DFT results

binary-encounter-Bethe (BEB) theory on Hartree-Fock orbitals with an ωB97M-V threshold gives gaseous OsF5 (name: osmium pentafluoride) (remark: not checked against measurements; Hartree-Fock's electronic state may differ from DFT's) a total electron-impact ionization cross section at 15 eV of 0.0660 Å², a total electron-impact ionization cross section at 20 eV of 0.478 Å², a total electron-impact ionization cross section at 30 eV of 2.88 Å², a total electron-impact ionization cross section at 50 eV of 5.85 Å², a total electron-impact ionization cross section at 70 eV of 7.24 Å² and a total electron-impact ionization cross section at 100 eV of 8.04 Å².
binary-encounter-Bethe (BEB) theory on Hartree-Fock orbitals with an ωB97M-V threshold predicts that gaseous PO2F (name: fluorodioxophosphorus) (remark: not checked against measurements) has a total electron-impact ionization cross section at 15 eV of 0.176 Å², a total electron-impact ionization cross section at 20 eV of 0.921 Å², a total electron-impact ionization cross section at 30 eV of 2.69 Å², a total electron-impact ionization cross section at 50 eV of 4.62 Å², a total electron-impact ionization cross section at 70 eV of 5.41 Å² and a total electron-impact ionization cross section at 100 eV of 5.71 Å².
binary-encounter-Bethe (BEB) theory on Hartree-Fock orbitals with an ωB97M-V threshold predicts that gaseous HfF2Cl2 (name: dichlorodifluorohafnium) (remark: not checked against measurements; Hartree-Fock's electronic state may differ from DFT's) has a total electron-impact ionization cross section at 15 eV of 0.580 Å², a total electron-impact ionization cross section at 20 eV of 2.77 Å², a total electron-impact ionization cross section at 30 eV of 6.30 Å², a total electron-impact ionization cross section at 50 eV of 9.47 Å², a total electron-impact ionization cross section at 70 eV of 10.5 Å² and a total electron-impact ionization cross section at 100 eV of 10.6 Å².
binary-encounter-Bethe (BEB) theory on Hartree-Fock orbitals with an ωB97M-V threshold gives gaseous AlHFCl (name: chlorofluorohydridoaluminium) (remark: not checked against measurements) a total electron-impact ionization cross section at 15 eV of 0.557 Å², a total electron-impact ionization cross section at 20 eV of 2.10 Å², a total electron-impact ionization cross section at 30 eV of 4.40 Å², a total electron-impact ionization cross section at 50 eV of 6.27 Å², a total electron-impact ionization cross section at 70 eV of 6.71 Å² and a total electron-impact ionization cross section at 100 eV of 6.57 Å².
binary-encounter-Bethe (BEB) theory on Hartree-Fock orbitals with an ωB97M-V threshold predicts that gaseous PbCl4 (name: lead tetrachloride) (remark: not checked against measurements; too low, as an outer core shell is left out) has a total electron-impact ionization cross section at 15 eV of 1.48 Å², a total electron-impact ionization cross section at 20 eV of 5.45 Å², a total electron-impact ionization cross section at 30 eV of 10.6 Å², a total electron-impact ionization cross section at 50 eV of 14.6 Å², a total electron-impact ionization cross section at 70 eV of 15.2 Å² and a total electron-impact ionization cross section at 100 eV of 14.6 Å².
binary-encounter-Bethe (BEB) theory on Hartree-Fock orbitals with an ωB97M-V threshold predicts that gaseous InF2(OH) (name: difluoro(hydroxo)indium) (remark: not checked against measurements) has a total electron-impact ionization cross section at 15 eV of 0.179 Å², a total electron-impact ionization cross section at 20 eV of 1.13 Å², a total electron-impact ionization cross section at 30 eV of 3.12 Å², a total electron-impact ionization cross section at 50 eV of 5.52 Å², a total electron-impact ionization cross section at 70 eV of 6.57 Å² and a total electron-impact ionization cross section at 100 eV of 7.07 Å².
binary-encounter-Bethe (BEB) theory on Hartree-Fock orbitals with an ωB97M-V threshold gives gaseous S2F10 (name: disulfur decafluoride) (remark: not checked against measurements; its ionization threshold is unsure) a total electron-impact ionization cross section at 15 eV of 0.0775 Å², a total electron-impact ionization cross section at 20 eV of 0.443 Å², a total electron-impact ionization cross section at 30 eV of 3.87 Å², a total electron-impact ionization cross section at 50 eV of 8.89 Å², a total electron-impact ionization cross section at 70 eV of 11.4 Å² and a total electron-impact ionization cross section at 100 eV of 12.9 Å².
binary-encounter-Bethe (BEB) theory on Hartree-Fock orbitals with an ωB97M-V threshold gives gaseous GeCl4 (name: germanium tetrachloride) (remark: not checked against measurements) a total electron-impact ionization cross section at 15 eV of 1.32 Å², a total electron-impact ionization cross section at 20 eV of 4.91 Å², a total electron-impact ionization cross section at 30 eV of 9.84 Å², a total electron-impact ionization cross section at 50 eV of 13.8 Å², a total electron-impact ionization cross section at 70 eV of 14.5 Å² and a total electron-impact ionization cross section at 100 eV of 14.0 Å².
binary-encounter-Bethe (BEB) theory on Hartree-Fock orbitals with an ωB97M-V threshold gives gaseous SiH2F2 (name: difluorosilane) (remark: not checked against measurements) a total electron-impact ionization cross section at 15 eV of 0.180 Å², a total electron-impact ionization cross section at 20 eV of 0.797 Å², a total electron-impact ionization cross section at 30 eV of 2.46 Å², a total electron-impact ionization cross section at 50 eV of 4.11 Å², a total electron-impact ionization cross section at 70 eV of 4.73 Å² and a total electron-impact ionization cross section at 100 eV of 4.92 Å².
binary-encounter-Bethe (BEB) theory on Hartree-Fock orbitals with an ωB97M-V threshold predicts that gaseous MnO3Cl (name: chlorotrioxomanganese) (remark: not checked against measurements; its ionization threshold is unsure; Hartree-Fock's electronic state may differ from DFT's) has a total electron-impact ionization cross section at 15 eV of 0.480 Å², a total electron-impact ionization cross section at 20 eV of 1.99 Å², a total electron-impact ionization cross section at 30 eV of 4.81 Å², a total electron-impact ionization cross section at 50 eV of 7.64 Å², a total electron-impact ionization cross section at 70 eV of 8.64 Å² and a total electron-impact ionization cross section at 100 eV of 8.94 Å².
binary-encounter-Bethe (BEB) theory on Hartree-Fock orbitals with an ωB97M-V threshold gives gaseous BF3(NCMe) (name: (acetonitrile)trifluoroboron) (remark: not checked against measurements; its ionization threshold is unsure) a total electron-impact ionization cross section at 15 eV of 0.208 Å², a total electron-impact ionization cross section at 20 eV of 1.32 Å², a total electron-impact ionization cross section at 30 eV of 4.48 Å², a total electron-impact ionization cross section at 50 eV of 7.87 Å², a total electron-impact ionization cross section at 70 eV of 9.20 Å² and a total electron-impact ionization cross section at 100 eV of 9.69 Å².
binary-encounter-Bethe (BEB) theory on Hartree-Fock orbitals with an ωB97M-V threshold predicts that gaseous FSO3H (name: fluorosulfonic acid) (remark: not checked against measurements) has a total electron-impact ionization cross section at 15 eV of 0.100 Å², a total electron-impact ionization cross section at 20 eV of 0.842 Å², a total electron-impact ionization cross section at 30 eV of 2.93 Å², a total electron-impact ionization cross section at 50 eV of 5.39 Å², a total electron-impact ionization cross section at 70 eV of 6.46 Å² and a total electron-impact ionization cross section at 100 eV of 6.93 Å².
binary-encounter-Bethe (BEB) theory on Hartree-Fock orbitals with an ωB97M-V threshold gives gaseous CrO2H2 (name: dihydridodioxochromium) (remark: not checked against measurements; its ionization threshold is unsure; Hartree-Fock's electronic state may differ from DFT's) a total electron-impact ionization cross section at 15 eV of 0.282 Å², a total electron-impact ionization cross section at 20 eV of 1.49 Å², a total electron-impact ionization cross section at 30 eV of 3.52 Å², a total electron-impact ionization cross section at 50 eV of 5.42 Å², a total electron-impact ionization cross section at 70 eV of 6.07 Å² and a total electron-impact ionization cross section at 100 eV of 6.28 Å².
binary-encounter-Bethe (BEB) theory on Hartree-Fock orbitals with an ωB97M-V threshold predicts that gaseous C2H5F (name: fluoroethane) (remark: not checked against measurements; its ionization threshold is unsure) has a total electron-impact ionization cross section at 15 eV of 0.254 Å², a total electron-impact ionization cross section at 20 eV of 1.30 Å², a total electron-impact ionization cross section at 30 eV of 3.32 Å², a total electron-impact ionization cross section at 50 eV of 5.34 Å², a total electron-impact ionization cross section at 70 eV of 6.00 Å² and a total electron-impact ionization cross section at 100 eV of 6.12 Å².
binary-encounter-Bethe (BEB) theory on Hartree-Fock orbitals with an ωB97M-V threshold predicts that gaseous PO2Cl (name: chlorodioxophosphorus) (remark: not checked against measurements) has a total electron-impact ionization cross section at 15 eV of 0.214 Å², a total electron-impact ionization cross section at 20 eV of 1.54 Å², a total electron-impact ionization cross section at 30 eV of 4.03 Å², a total electron-impact ionization cross section at 50 eV of 6.44 Å², a total electron-impact ionization cross section at 70 eV of 7.24 Å² and a total electron-impact ionization cross section at 100 eV of 7.38 Å².
binary-encounter-Bethe (BEB) theory on Hartree-Fock orbitals with an ωB97M-V threshold gives gaseous LuF3 (name: lutetium trifluoride) (remark: not checked against measurements; its ionization threshold is unsure; Hartree-Fock's electronic state may differ from DFT's) a total electron-impact ionization cross section at 15 eV of 0.0914 Å², a total electron-impact ionization cross section at 20 eV of 0.958 Å², a total electron-impact ionization cross section at 30 eV of 2.81 Å², a total electron-impact ionization cross section at 50 eV of 4.91 Å², a total electron-impact ionization cross section at 70 eV of 5.94 Å² and a total electron-impact ionization cross section at 100 eV of 6.52 Å².